First-principles data

With r²SCAN, we obtain for one excess Ag atom in amorphous carbon hydrogenated to 36 at.% H (charge state 0, averaged over cells) (remark: not checked against measurements; the glass is a bond-switching model; charge or spin leaves the guest in some cells; may be too low, as a lower state was found; a lower path may be missing) a migration barrier over 10 Å from the lowest-energy site of 1.33 eV.
Calculations on an extra Ag atom in organosilicate glass (SiCOH) with one methyl group to each Si (charge 0, mean over cells) with PBEsol on r2SCAN geometries (remark: not checked against measurements; the glass is a bond-switching model) yield a migration barrier over 10 Å from the lowest-energy site of 0.34 eV.
With r²SCAN, we obtain for interstitial Rh in a-SiCN:H with 21 at.% H (charge state +1, averaged over cells) (remark: not checked against measurements; the glass is a bond-switching model; the guest binds to a flaw of the glass in some cells; may be too low, as a lower state was found) a migration barrier over 10 Å from the lowest-energy site of 3.57 eV.
Calculations on an extra Co atom in amorphous GeSe (charge 0, mean over cells) with HSE06 on r2SCAN geometries (remark: not checked against measurements; a learned potential made the glass; an electronic state is unsure; a lower path may be missing; charge or spin leaves the guest in some cells) yield a migration barrier over 10 Å from the lowest-energy site of 1.24 eV.
Calculations on interstitial Rh in amorphous LaAlO3 (charge state 0, averaged over cells) with PBEsol on r2SCAN geometries (remark: not checked against measurements; a learned potential made the glass) yield a migration barrier over 10 Å from the lowest-energy site of 1.56 eV.
Calculations on a-SiOₓ with x = 1.75 and one extra Rh atom (charge state +1, averaged over cells) with r²SCAN (remark: not checked against measurements; the glass is a bond-switching model; an electronic state is unsure) yield a migration barrier over 10 Å from the lowest-energy site of 2.99 eV.
With HSE06 on r2SCAN geometries, we obtain for an extra Sr atom in hydrogenated amorphous silicon carbide (SiC:H) with 42% H (charge 0, mean over cells) (remark: not checked against measurements; the glass is a bond-switching model; a lower path may be missing; charge or spin leaves the guest in some cells) a migration barrier over 10 Å from the lowest-energy site of 2.91 eV.
Calculations on interstitial Co in amorphous La2Hf2O7 (charge state 0, averaged over cells) with r2SCAN+rVV10 on r2SCAN geometries (remark: not checked against measurements; a learned potential made the glass) yield a migration barrier over 10 Å from the lowest-energy site of 1.39 eV.